Calculated properties

compound & space group & system & method & remark & result & measured \\
\hline
FeIrPtNi & P2/m & - & SevenNet-0 (machine-learned potential) & not the ground state & Hill-averaged shear modulus G$_H$ 56.01 GPa; Hill Young's modulus E$_H$ 156.4 GPa; Voigt-Reuss-Hill Poisson ratio ν$_{VRH}$ 0.396; longitudinal sound speed in the polycrystalline material 4.556 km/s; v$_t$ (polycrystal) 1.887 km/s; θ$_D$^el 268.7 K & - \\
SiGeO$_4$ & P2$_1$ & (001) in-plane biaxial strain of +1.5% & DFT-PBE & - & electron effective mass 0.56 m0 & - \\
VTaGe$_4$ & Pmc2$_1$ & - & DFT (r2SCAN) & - & electronic DOS in a window of about ±0.4 eV centered on the Fermi energy 0.535 states/eV per atom & - \\
BaSrZr2O6 & I-42m & - & DFT-PBEsol & - & E$_{form}$ -3.37 eV/atom & - \\
CuAlO$_2$ & I$\bar{4}$2d & (001) in-plane biaxial strain of +0.8% & SevenNet-0 (machine-learned potential) & - & elastic strain energy 0.649 meV per atom; average of the two in-plane principal stresses (tension taken as positive) 1.133 GPa & - \\
Sc4Mn7Al & P-3m1 & -3% uniaxial strain along [11-20] & DFT (r2SCAN) & - & cell length a 4.878 angstrom; c lattice constant 8.325 angstrom; density 5.861 g/cm^3; average distance from each atom to its closest neighbor 2.513 angstrom; distance from manganese to the closest atom in its first coordination shell 2.288 angstrom; longest Mn–neighbour distance in the first coordination sphere 3.052 angstrom & - \\
MnCl2 & C2/m & -3.6% biaxial strain in the (001) plane, other dimensions held & DFT (LDA) & - & max. atomic spin moment m$_s$ 4.415 μB & - \\
Ga$_4$TeSe$_2$S & R3m & - & PBE+D3 & - & directional harmonic mean hole mass ⟨1/m$_h$*⟩⁻¹ 0.292 m0 & - \\
TiZrO4 & Pc & - & PBE+U & doubtful & directional harmonic mean hole mass ⟨1/m$_h$*⟩⁻¹ 2.946 m0 & - \\
In$_5$AlN$_6$ & Pmm2 & - & optB88-vdW & doubtful: it includes the strain energy of another functional's geometry & E$_{form}$ -0.39 eV/atom & - \\
bromellite (BeO) & - & (0001) in-plane biaxial strain of -0.5% & DFT-PBEsol & - & ε$_s$ 7.0 & unstrained BeO (P63mc): static permittivity 6.7 (at 10 GHz) \\
HfWZr$_2$S$_8$ & C2/m & - & MACE-MPA-0 (machine-learned potential) & - & Hill-averaged shear modulus G$_H$ 24.40 GPa; Hill Young's modulus E$_H$ 61.10 GPa; Voigt-Reuss-Hill Poisson ratio ν$_{VRH}$ 0.252; longitudinal sound speed in the polycrystalline material 3.819 km/s; v$_t$ (polycrystal) 2.199 km/s; θ$_D$^el 259.6 K & - \\